First-principles data

Crystal & Case & Functional & Remark & Result \\
\hline
gaseous Rh(iPr-amd)(C2H4)⁻ & anion of: (N,N'-diisopropylacetamidinato)(ethylene)rhodium & ωB97M-V//ωB97X-D3(BJ) & - & spin multiplicity of the ground state 2 \\
gaseous RuOCl2(CO)2 & - & ωB97M-V//ωB97X-D3(BJ) & spin-contaminated; a ground state's spin is unsure & ground-state spin multiplicity 1 \\
gaseous V(CH3CH(CH3)O)Cl3 & - & ωB97M-V//ωB97X-D3(BJ) & - & ground-state spin multiplicity 2 \\